crystal  case  functional  remark  mean phonon-defect scattering rate (0.5 THz) [ns⁻¹]  mean phonon-defect scattering rate (1 THz) [ns⁻¹]  mean phonon-defect scattering rate (1.5 THz) [ns⁻¹]  mean phonon-defect scattering rate (2 THz) [ns⁻¹]  mean phonon-defect scattering rate (3 THz) [ns⁻¹]
zinc blende ZnSe  Zn-site Sb (Sb_Zn), [defect] = 1×10²⁰ cm⁻³, q = +1, ignoring scattering from mobile carriers  r2SCAN + T-matrix and Boltzmann transport  this method missed its lab check on dopants that give free carriers; the defect's scattering is probably a little low  0.98  150  81  61  34